DFT results

When GaAlNP(112̄0) surface (No. 156) (3.5 Å thick layer) is calculated with SevenNet-l3i5 (machine-learned potential), the surface energy is 0.3 J/m2.